DFT results

cubic Ca₄S₃O [Pm3̄m, no. 221] by PBEsol → bulk modulus 67 GPa